DFT results

methylated amorphous SiO2 as a model for SiOCH, with 2.8 Si–CH3 nm⁻² and 1.4 OH nm⁻², reaction O-H* + MoO2Cl2 → O-MoO2Cl* + HCl at a full inhibitor layer of trimethoxy(propyl)silane (bound by Si(nPr)(OMe)3 + H* → SiC5H13O2* + CH4O; 0.7 per nm²), cell footprint 1.45 nm² by HSE06-D3(BJ)//r2SCAN+rVV10 (remark: not checked against measurements; one patch of a glass that a learned potential made; the slab may have a lower form) => transition-state energy referenced to the reactants at infinite separation 0.48 eV, activation barrier relative to the adsorbed state 1.03 eV, final-state energy with products adsorbed, relative to reactants at infinite separation -0.23 eV, ΔE_rxn (separated reactants → separated products) 0.16 eV